Simulation summary

When the elementary step CH3CH2OH* → CH3CH2O* + H* on CO-covered Ir(111) with 7.8 preadsorbed CO per nm² (1.03 nm² surface supercell) is calculated with r2SCAN+rVV10//rev-vdW-DF2 (remark: not checked against measurements; the layer rearranges into a higher form than its reference, and a lower one may exist), the energy change of the surface reaction, each species adsorbed on its own is 0.16 eV.

We ran r2SCAN meta-GGA on polar orthorhombic (Pca21) ZrO2 with Gd on 12.5% of the cation sites and compensating vacancies on 3.12% of the O sites (clamped to the polar phase's (111) plane at 0% biaxial strain, in its own lowest orientation, one quasi-random Zr28Gd4O62 cell) (remark: not checked against measurements) and found that its smallest pseudocubic lattice constant is 5.127 Å, its intermediate pseudocubic lattice parameter is 5.187 Å and its pseudocubic long-axis length is 5.305 Å.

We ran HSE06 ΔSCF on r2SCAN geometries on F on O's site next to Si on Hf's site in HfSiO4 (I41/amd) (charge +1, atom: Si with 5 O at 1.70 to 1.99 Å and 1 Si at 2.55 Å, part of the defect) (remark: such values missed their lab check; the frozen core may make Si's shifts 10 to 20% too large) and found that its Si 2p core-level shift (CLS) referenced to the ideal bulk crystal is 2.77 eV.

We ran r2SCAN-D4//ωB97X-D3(BJ) on the reactant complex of the gas-phase ligand exchange Cu(dmap)2 + SiH3N(CH3)2 → Cu(N(CH3)2)(dmap) + SiH3OCH(CH2N(CH3)2)(CH3) (doublet; dmap: 1-dimethylamino-2-propoxide) (remark: not checked against measurements) and found that its H − H(separated reactants) at 298 K is -21.2 kJ mol⁻¹.

When a single La interstitial in bond-switching amorphous SiO2 of ordinary density (q = +1, EF = Eg/2 above the VBM, average of the lowest-energy sites of all cells) is calculated with r2SCAN+rVV10 on r2SCAN geometries (remark: not checked against measurements; the glass is a bond-switching model), the heat of solution relative to bulk La is -1.66 eV and the formation energy with μ_La set to the energy of an isolated La atom is -5.88 eV.

When the band of the antisymmetric C-H stretch of CH2 bonded to C and O (3 modes per cell) at the reacting site after the step O-H* + Hf(OEt)4 → O-Hf(OEt)3* + EtOH on OH-terminated α-cristobalite SiO2(101) with 4.9 single Si-OH groups per nm² (1.6 nm² supercell) is calculated with rev-vdW-DF2 (remark: such values missed their lab check in r2SCAN+rVV10; the product may have lower forms), the intensity-weighted centroid of the harmonic frequencies is 2935 cm-1.

When iron incorporated on the aluminum sublattice (Fe_Al) in rhombohedral LaAlO3 (total spin moment of 3 μB in the +2 charge state and 2 μB in the +1 charge state) is calculated with r2SCAN meta-GGA (remark: the spin is unsure; such values missed their lab check), the Franck–Condon shift dFC in charge state +2, from the geometry of charge state +1 is 0.63 eV, the Huang–Rhys factor on the q = +2 potential energy surface, starting from the q = +1 structure is 12, the effective harmonic phonon energy of the q = +2 potential energy curve in the +2/+1 configuration coordinate diagram is 39 meV, the Franck–Condon shift dFC in charge state +1, from the geometry of charge state +2 is 0.67 eV, the Huang–Rhys factor on the q = +1 potential energy surface, starting from the q = +2 structure is 13 and the effective harmonic phonon energy of the q = +1 potential energy curve in the +2/+1 configuration coordinate diagram is 41 meV.

When the monocation [Cr(CH3N5)(OH)2(H2O)3]⁺ in water solution (octahedral, quartet, ligand bound by 1 ring N, protonated at ring N; ligand, in any protonation state: 5-aminotetrazolate) is calculated with B3LYP-D4/C-PCM with 12 explicit outer waters, the average Cr–N(ring) bond length is 2.085 Å, the average Cr–OH bond length is 1.926 Å, the d_avg(Cr–OH₂) is 2.052 Å, the nHB donated to outer-shell waters is 8 and the number of solute–outer water hydrogen bonds with the solute as acceptor is 6.

We ran r2SCAN+rVV10 on the reaction O-ZrCl3* + H2O → O-ZrCl2(OH)* + HCl (co-reactant's ligand exchange; following O-H* + ZrCl4 → O-ZrCl3* + HCl; the grafted Zr is bonded to one O and two OH of the surface) on hydroxylated Al2O3(0001) of the α phase, with 15.3 bridging OH groups per nm² (1.37 nm² surface cell) and found that its d(Zr–O) of the new bond in the product is 1.98 Å.

When an extra Ni atom in amorphous La2Si2O7 (charge +1, Fermi level at mid-gap, mean over cells' lowest sites) is calculated with r2SCAN meta-GGA (remark: not checked against measurements; a learned potential made the glass; the glass settled further in some cells), the heat of solution relative to bulk Ni is 0.83 eV and the formation energy with μ_Ni set to the energy of an isolated Ni atom is -3.76 eV.

We ran r2SCAN meta-GGA on oxygen incorporated on the arsenic sublattice (O_As) in cubic GaAs (total spin moment of 0 μB in the +1 charge state and 1 μB in the 0 charge state) (remark: one charge is never the lowest (negative U); this method missed its lab check) and found that its (1+/0) level relative to the valence band maximum is 0.76 eV and its (1+/0) level's depth below the conduction band minimum is 0.20 eV. Experimentally, GaAs (F-43m) has a defect level below the conduction band of 1.2 eV (for O, deep donor, one of two further levels) and a defect level below the conduction band of 0.17 eV (for O, donor).

We ran r2SCAN molecular dynamics on the recoil ejection of SiH from the surface of β-Si3N4(0001) with 6.0 Si–H bonds and 6.0 NH groups per nm² (individual trajectory after a 19.9 eV surface-normal kick toward the vacuum on SiH as a whole, linked to the slab by 3 Si–N bonds, its Si located 1.16 Å below the uppermost atom, 1.50 nm² cell at 0 K) (remark: may be off, as the trajectory didn't conserve energy well) and found that its SiH2(NH) desorption angle, measured from the normal as it comes clear is 59 deg, its parallel kinetic energy E∥ of SiH2(NH) on clearing the surface is 0.60 eV, its internal kinetic energy of SiH2(NH) at the moment of escape is 1.98 eV, its lattice kinetic energy as the departing SiH2(NH) clears the slab is 3.46 eV and its Δr_max of the slab atoms as the ejected SiH2(NH) comes clear is 1.04 Å.

We ran harmonic transition-state theory on optB88-vdW//rev-vdW-DF2 on H2O(ad) → OH(ad) + H(ad) on EtCp/Rh(211) (EtCp precoverage 1.7 × 10¹⁴ cm⁻²) (1.78 nm² surface supercell) (remark: the same calculation in rev-vdW-DF2 missed its lab check on clean surfaces' barriers) and found that its decadic logarithm of the forward rate coefficient in s⁻¹ at 200 °C is 6.3, its decadic logarithm of the forward rate coefficient in s⁻¹ at 300 °C is 7.4, its decadic logarithm of the forward rate coefficient in s⁻¹ at 400 °C is 8.1 and its log10 of the site-normalized backward rate constant in s⁻¹ at unit coverages, 300 °C is 3.5.

We ran r2SCAN meta-GGA on interstitial H in non-crystalline In-Sb oxide of metal ratio In:Sb = 5:1 (q = +1, H attached to an O that binds In at 2.07 Å and 2.15 Å, with the second-nearest O 1.68 Å from H) (remark: a learned potential made the glass; this method's wavenumbers just missed their lab check) and found that its O-H stretching vibration wavenumber without anharmonic correction is 3117 cm-1, its O-H bond length is 0.994 Å and its net charge on H by Bader partitioning is 0.63 e.

We ran r2SCAN on r2SCAN+rVV10 geometries on a (0001)-cut slab of B4 (wurtzite, P63mc) AlN with 7 cationic layers and vacuum on both sides (2 × 2, OH⁻ and H⁺ adsorbed on the positive and negative faces respectively, 3 of each per cell, 1 Ga for Al per 33 Å² cell in the outermost cation layer on the positive side) (remark: not checked against measurements) and found that its solution energy (taking up wurtzite GaN and giving off wurtzite AlN) is 0.062 eV per Ga.

When the band of the C-H stretch of CH3 bonded to N (the higher in wavenumber of 2 such; 2 modes per cell) at the reacting site after the step SiMe3(NMe2) → SiMe3* + NMe2* on pristine W(110) (1.1 nm² supercell) is calculated with r2SCAN+rVV10 (remark: such values missed their lab check in r2SCAN+rVV10; the product may have lower forms), the intensity-weighted centroid of the harmonic frequencies is 2977 cm-1, the anharmonicity-corrected wavenumber (Morse model) is 2821 cm-1 and the harmonic freq. (deuterated, H → D) is 2188 cm-1.